Simulation summary

crystal & space group & case & theory & result \\
\hline
Pt$_3$CoAl$_4$ & R3, no. 146 & - & PET-OMat-S (machine-learned potential) & shear modulus (Hill average) 74.70 GPa; Young's modulus (Hill average) 196.2 GPa; elastic constant C11 281.0 GPa; elastic constant C12 129.9 GPa; elastic constant C13 122.1 GPa; elastic constant C33 268.3 GPa \\
VPtNi & Imm2, no. 44 & -2.4% (010) biaxial strain & DFT-PBE & lattice constant a 2.623 Å; lattice constant b 3.774 Å; lattice constant c 7.828 Å; density 13.06 g/cm³; mean distance to the nearest neighbour 2.594 Å; shortest distance from Ni to its first shell of neighbours 2.597 Å \\
GaAl3O6 & Cm & - & PET-MAD-S 1.6+D3(BJ) (machine-learned potential) & volume 9.6 Å³ per atom \\
AuPd3 & Pm-3m & on the lattice of AuCu3 & DFT-PBE & mean Fermi velocity 3.310 10⁵ m/s \\